* HgCd2SnS4 in #65: hybrid DFT (HSE06) (remark: doubtful: it includes the strain energy of another functional's geometry) formation energy -0.37 eV/atom
* MgAgZn2Se4 in Ama2: rev-vdW-DF2 (remark: doubtful: it includes the strain energy of another functional's geometry) formation energy -0.59 eV/atom
* Ca5Ga4Ge in #123: DFT (r2SCAN) formation energy -0.49 eV/atom
* Cr4Sn in #87: LAK (remark: doubtful: it includes the strain energy of another functional's geometry) formation energy 0.71 eV/atom
* Y6SiC2I6 in #12: r2SCAN+D3(BJ) formation energy -1.41 eV/atom
* TaTiRh2 in #123: DFT (r2SCAN) formation energy -0.56 eV/atom
* LiLuNiGe in #216: PET-OMat-S (machine-learned potential) formation energy -0.57 eV/atom
* CuFe2Si in #225: RPA@PBEsol (remark: doubtful: it includes the strain energy of another functional's geometry) formation energy -0.03 eV/atom
* MgAl2SnO6 in P-3m1: vdW-DF-cx (remark: doubtful: it includes the strain energy of another functional's geometry) formation energy -2.57 eV/atom
* Sr3WO6 in #12: hybrid DFT (HSE06) (remark: doubtful: it includes the strain energy of another functional's geometry) formation energy -2.78 eV/atom
* ordered Sn0.5Si0.5O2 in #91: PBEsol+D3(BJ) (remark: doubtful: it includes the strain energy of another functional's geometry) formation energy -1.78 eV/atom
* Ag3CuBr8 in #166: rSCAN (remark: doubtful: it includes the strain energy of another functional's geometry) formation energy -0.34 eV/atom